The reaction Mg(hfac)* + Cl* → Mg vacancy + MgCl(hfac)(g) at a top Mg atom (originally bonded to 5 Cl) on MgCl2(10-14) facet (1.56 nm² cell) was studied in HSE06-D3(BJ)//r²SCAN+rVV10 (remark: not checked against measurements), where its desorption energy of the etch product equals 2.66 eV.
The reaction Ga(CO)* + 3 F* → Ga vacancy + GaF3(CO)(g) at a top Ga atom (originally bonded to 3 F and 2 O) on fluorinated β-Ga2O3(010) with 11.6×10¹⁴ F/cm² (1.37 nm² cell) was studied in r²SCAN+rVV10 (remark: not checked against measurements; the surface is metastable, as it has a lower form), where its desorption energy of the etch product equals 5.20 eV.
Within rev-vdW-DF2//r²SCAN+rVV10, the reaction Hf(NH3)2* + 4 F* → Hf vacancy + HfF4(NH3)2(g) at a top Hf atom (originally bonded to 6 F) on amorphous-phase HfF4 (1.39 nm² cell) (remark: not checked against measurements; one site of one small amorphous model) is found to have a desorption energy of the etch product of 3.00 eV.
Within RPBE//r²SCAN+rVV10, the reaction GaCl* + 2 F* → Ga vacancy + GaF2Cl(g) at a top Ga atom (originally bonded to 5 F) on GaF3(01-12), fivefold site (2.01 nm² cell) (remark: not checked against measurements; a state may be metastable) is found to have a desorption energy of the etch product of 1.72 eV.
The reaction AlCl3(CO)* + 3 H* (on O) → Al vacancy holding 3 H + AlCl3(CO)(g) at a top Al atom (originally bonded to 3 O) on clean surface of amorphous Al2O3 (1.11 nm² cell) was studied in ωB97M-V//r²SCAN+rVV10 (remark: not checked against measurements; a state may be metastable; one patch of a glass that a learned potential made), where its desorption energy of the etch product equals 2.58 eV.
Within RPBE//r²SCAN+rVV10, the reaction Y(acac)3* → Y vacancy + Y(acac)3(g) at a top Y atom (originally bonded to 3 O and 3 F) on F-covered bixbyite Y2O3(111) with 3.1 F atoms per nm² (1.94 nm² cell) (remark: not checked against measurements; a state may be metastable) is found to have a desorption energy of the etch product of 1.49 eV.
The reaction Hf(OCH3)4* + 4 H* (on O) → Hf vacancy holding 4 H + Hf(OCH3)4(g) at a top Hf atom (originally bonded to 6 O) on m-HfO2(-111), clean surface (1.31 nm² cell) was studied in RPBE//r²SCAN+rVV10 (remark: not checked against measurements; a state may be metastable), where its desorption energy of the etch product equals 0.33 eV.
The reaction Zr(NH2)* + 3 F* → Zr vacancy + ZrF3(NH2)(g) at a top Zr atom (originally bonded to 6 F) on ZrF4(100) in the β phase (1.54 nm² cell) was studied in HSE06-D3(BJ)//r²SCAN+rVV10 (remark: not checked against measurements), where its desorption energy of the etch product equals 3.50 eV.
Within r²SCAN+rVV10, the reaction Al(CH3)2* + F* → AlF(CH3)2(g) at the added Al atom (originally bonded to 5 F) on α-AlF3(01-12) with one added AlF3 unit (1.92 nm² cell) (remark: not checked against measurements) is found to have a desorption energy of the etch product of 2.94 eV.
Within r²SCAN+rVV10, the reaction Ni(OCH3)2* → Ni vacancy + Ni(OCH3)2(g) at a top Ni atom (originally bonded to 5 Cl) on NiCl2(10-14) (1.44 nm² cell) (remark: not checked against measurements) is found to have a desorption energy of the etch product of 4.05 eV.
Within ωB97M-V//r²SCAN+rVV10, the reaction Zr(PMe3)2* + 4 F* → Zr vacancy + ZrF4(PMe3)2(g) at a top Zr atom (originally bonded to 6 F) on ZrF4(100) in the β phase (1.54 nm² cell) (remark: not checked against measurements; a state may be metastable) is found to have a desorption energy of the etch product of 3.99 eV.
Within r²SCAN+rVV10, the reaction Hf(TMEDA)* + 4 F* → Hf vacancy + HfF4(TMEDA)(g) (TMEDA = tetramethylethylenediamine) at a top Hf atom (originally bonded to already come out onto the surface, 6.3 Å from its site, and has 6 F) on F-terminated m-HfO2(-111) (18.3 F nm⁻²) (in a rebuilt form of the surface, 1.31 nm² cell) (remark: not checked against measurements; the surface has many rebuilt forms, and lower ones may exist; the surface is metastable, as it has a lower form) is found to have a desorption energy of the etch product of 3.62 eV.